Computed values

Task: estimate the r2SCAN+U+rVV10 result for K2CoCl4 (P21/c).
Answer: electron density of states mass 21 m_e, effective density of conduction states at 300 K 2.4e+21 per cm³, distance to the next conduction band of its spin 0.01 eV, hole density of states mass 15 m_e, effective density of valence states at 300 K 1.4e+21 per cm³ and distance to the next valence band of its spin 0.02 eV

Q: What does r2SCAN+rVV10 give for BaSrGeSe4 (P2_1/m)?
A: The electron density of states mass is 1.3 m_e, the effective density of conduction states at 300 K is 3.6e+19 per cm³, the distance to the next conduction band is 0.20 eV, the hole mass is 0.61 m_e, the hole density of states mass is 1.2 m_e and the effective density of valence states at 300 K is 3.3e+19 per cm³.

Q: What does r2SCAN give for Na3B5O8S (P2_1/c)?
A: The electron density of states mass is 0.56 m_e, the effective density of conduction states at 300 K is 1.1e+19 per cm³, the distance to the next conduction band is 0.80 eV, the hole mass is 5.8 m_e, the hole density of states mass is 10 m_e and the effective density of valence states at 300 K is 8.4e+20 per cm³.

Q: What does r2SCAN+rVV10 give for TlAcSe2 (R-3m)?
A: The electron density of states mass is 2.5 m_e, the effective density of conduction states at 300 K is 9.9e+19 per cm³, the distance to the next conduction band is 0.48 eV, the hole mass is 0.37 m_e, the hole density of states mass is 0.36 m_e and the effective density of valence states at 300 K is 5.4e+18 per cm³.

Task: estimate the r2SCAN+rVV10 result for Ba3GeSe5 (Pnma).
Answer: electron density of states mass 1.7 m_e, effective density of conduction states at 300 K 5.4e+19 per cm³, distance to the next conduction band 0.00 eV, hole mass 1.1 m_e, hole density of states mass 1.4 m_e and effective density of valence states at 300 K 4.2e+19 per cm³

Task: estimate the r2SCAN+rVV10 result for K2HfSeS2 (Cmcm).
Answer: electron density of states mass 1.2 m_e, effective density of conduction states at 300 K 3.1e+19 per cm³, distance to the next conduction band 1.08 eV, hole mass 0.91 m_e, hole density of states mass 1.4 m_e and effective density of valence states at 300 K 4.2e+19 per cm³

Task: estimate the r2SCAN+U result for NaNiRuF6 (C2/m).
Answer: electron density of states mass 20 m_e, effective density of conduction states at 300 K 2.2e+21 per cm³, distance to the next conduction band of its spin 0.00 eV, distance to the conduction bottom of the other spin 0.87 eV, hole mass 5.2 m_e and hole density of states mass 7.5 m_e

Task: estimate the r2SCAN result for K2Zn2MnS4 (C2/m).
Answer: electron density of states mass 2.4 m_e, effective density of conduction states at 300 K 9.6e+19 per cm³, distance to the next conduction band of its spin 0.10 eV, hole mass 1.1 m_e, hole density of states mass 3.9 m_e and effective density of valence states at 300 K 1.9e+20 per cm³

Task: estimate the r2SCAN result for CsVO2(SeO3) (P21).
Answer: electron density of states mass 9.8 m_e, effective density of conduction states at 300 K 7.6e+20 per cm³, distance to the next conduction band 0.00 eV, hole mass 21 m_e, hole density of states mass 10 m_e and effective density of valence states at 300 K 8.1e+20 per cm³

Task: estimate the r2SCAN+rVV10 result for Fr2PuI6 (Fm-3m).
Answer: electron density of states mass 5.8 m_e, effective density of conduction states at 300 K 3.5e+20 per cm³, distance to the next conduction band of its spin 0.00 eV, hole mass 11 m_e, hole density of states mass 9.1 m_e and effective density of valence states at 300 K 6.9e+20 per cm³

Task: estimate the r2SCAN result for Ba3CaLa2Cu6O13 (Cm).
Answer: electron density of states mass 1.3 m_e, effective density of conduction states at 300 K 3.7e+19 per cm³, distance to the next conduction band of its spin 0.08 eV, hole mass 0.55 m_e, hole density of states mass 1.6 m_e and effective density of valence states at 300 K 5.3e+19 per cm³

Q: What does r2SCAN+U give for Zn2MnO3 (Cc)?
A: The electron density of states mass is 0.23 m_e, the effective density of conduction states at 300 K is 2.8e+18 per cm³, the distance to the next conduction band of its spin is 4.01 eV, the hole mass is 2.1 m_e, the hole density of states mass is 2.8 m_e and the effective density of valence states at 300 K is 1.1e+20 per cm³.

Task: estimate the r2SCAN result for Li4SiO4 (Cmcm).
Answer: electron density of states mass 0.63 m_e, effective density of conduction states at 300 K 1.3e+19 per cm³, distance to the next conduction band 1.85 eV, hole mass 4.5 m_e, hole density of states mass 6.0 m_e and effective density of valence states at 300 K 3.7e+20 per cm³

Task: estimate the r2SCAN+rVV10 result for BaSr2MgBr8 (P2/m).
Answer: electron density of states mass 0.44 m_e, effective density of conduction states at 300 K 7.3e+18 per cm³, distance to the next conduction band 0.77 eV, hole mass 6.5 m_e, hole density of states mass 7.1 m_e and effective density of valence states at 300 K 4.8e+20 per cm³

Q: What does r2SCAN+U+rVV10 give for Cs2NiBr5 (I4mm)?
A: The electron density of states mass is 2.8 m_e, the effective density of conduction states at 300 K is 1.1e+20 per cm³, the distance to the next conduction band of its spin is 4.70 eV, the distance to the conduction bottom of the other spin is 1.53 eV, the hole mass is 1.8 m_e and the hole density of states mass is 3.7 m_e.

Task: estimate the r2SCAN result for Ag3AuTe2 (I4132).
Answer: electron density of states mass 0.53 m_e, effective density of conduction states at 300 K 9.7e+18 per cm³, distance to the next conduction band 0.00 eV, hole mass 0.75 m_e, hole density of states mass 5.6 m_e and effective density of valence states at 300 K 3.3e+20 per cm³